Computed values

formula & system & method & d$_{min}$(Cl_ads-Zr_surf) [angstrom] & d$_{min}$(Nb_ads-O_surf) [angstrom] & maximum adsorption-induced Nb–Cl bond length change [angstrom] \\
\hline
NbCl$_{5}$ on clean monoclinic ZrO$_{2}$(-111) & molecular adsorption, coverage 0.75 nm⁻² & r2SCAN+rVV10 & 2.72 & 1.86 & 0.220 \\